zinc-blende BeS, +1% [001] uniaxial strain by HSE06+BSE → binding energy of the lowest direct exciton 0.341 eV, energy of the lowest bright exciton 6.327 eV, refractive index at 589 nm with excitons 2.500
double perovskite Ba2ScNbO6 (space group Fm-3m) by HSE06+BSE → binding energy of the lowest direct exciton 0.514 eV, refractive index at 589 nm with excitons 2.326
CdSnF<sub>6</sub> (cadmium tin fluoride) (space group P312) by G0W0+BSE → binding energy of the lowest direct exciton 1.315 eV, refractive index at 589 nm with excitons 1.528
MgCd<sub>2</sub>F<sub>6</sub> (magnesium cadmium fluoride) (space group P-31m), in the MgZn<sub>2</sub>F<sub>6</sub> lattice by HSE06+BSE → binding energy of the lowest direct exciton 1.315 eV, refractive index at 589 nm with excitons 1.602
ZrGeO<sub>4</sub> (space group C222<sub>1</sub>) by HSE06+BSE → binding energy of the lowest direct exciton 1.437 eV, energy of the lowest bright exciton 5.265 eV, refractive index at 589 nm with excitons 1.662
CsHS (space group P21/m) by G0W0+BSE → binding energy of the lowest direct exciton 0.806 eV, energy of the lowest bright exciton 4.817 eV, refractive index at 589 nm with excitons 1.746
ordered K<sub>1.5</sub>Na<sub>0.5</sub>Mo<sub>0.5</sub>W<sub>0.5</sub>O<sub>4</sub> (space group P3m1), -0.5% [11-20] uniaxial strain by HSE06+BSE → binding energy of the lowest direct exciton 3.214 eV, energy of the lowest bright exciton 4.160 eV, refractive index at 589 nm with excitons 1.732
K3TeO3F3 (space group R3) by HSE06+BSE → binding energy of the lowest direct exciton 2.912 eV, energy of the lowest bright exciton 2.775 eV
CaZrCl<sub>6</sub> (calcium zirconium chloride) (space group Fm-3m) by G0W0+BSE → binding energy of the lowest direct exciton 1.971 eV, energy of the lowest bright exciton 5.295 eV, refractive index at 589 nm with excitons 1.695
rutile HfO<sub>2</sub> (space group P4<sub>2</sub>/mnm), biaxially strained by -1% in the (001) plane by HSE06+BSE → binding energy of the lowest direct exciton 0.421 eV, refractive index at 589 nm with excitons 2.157; vs lab value: unstrained HfO2 (phase not stated): refractive index 1.95 (infrared)
Zn<sub>2</sub>F<sub>3</sub>I (space group Cm) by HSE06+BSE → binding energy of the lowest direct exciton 1.116 eV, energy of the lowest bright exciton 3.217 eV, refractive index at 589 nm with excitons 1.776
BaSiF<sub>6</sub> (space group Fm-3m) by HSE06+BSE → binding energy of the lowest direct exciton 2.058 eV, refractive index at 589 nm with excitons 1.393